Simulation summary

Calculations on AlMe3 adsorbed on hydroxylated hexagonal La2O3(0001), with 10.0 OH per nm² (non-dissociative adsorption, θ = 0.83 nm⁻²) with r2SCAN+rVV10 (remark: one of several forms of this termination; the surface is metastable, as it has a lower form; a bond of the surface opens) yield an energy cost of deforming the surface to its adsorbed geometry of 0.86 eV, a deformation energy of the adsorbate of 0.96 eV, an interaction energy between the deformed adsorbate and the deformed surface of -4.15 eV and a nonlocal dispersion contribution to the adsorption energy of -0.44 eV.
Calculations on TiCl4-adsorbed hydroxylated m-ZrO2 (001) surface, 7.5 bridging OH groups/nm² (non-dissociative adsorption, θ = 0.93 nm⁻²) with ωB97M-V//r2SCAN+rVV10 (remark: not checked against measurements; at best metastable, as a reacted form is lower in r2SCAN+rVV10) yield an energy of adsorption, negative when adsorption is favorable of -2.29 eV.
Calculations on B on Ga's site next to a vacancy of Ga in wurtzite GaN (space group P63mc) (charge -3, C1 symmetry, local vibrational mode: the 3rd highest of 6 found about its light atoms, in a phonon gap) with DFT-r2SCAN (remark: its lab check passed, but had no case like this; the defect has a further local mode, which wasn't calculated; further local modes may be missing) yield a change in harmonic wavenumber when the defect's boron-11 atom is replaced by boron-10 of 9.8 1/cm.
With scalar-relativistic r2SCAN, we obtain for a neutral I atom interacting with a neutral Bi atom in vacuum (lowest state identified, atoms colliding head-on, vs. initial relative kinetic energy) (remark: not checked against measurements; lacks spin-orbit coupling, which matters here) a distance of closest approach r_0 at E = 1 eV of 2.199 Å, a distance of closest approach r_0 at E = 3 eV of 2.100 Å, a distance of closest approach r_0 at E = 10 eV of 1.902 Å, a distance of closest approach r_0 at E = 30 eV of 1.648 Å and a distance of closest approach r_0 at E = 100 eV of 1.333 Å.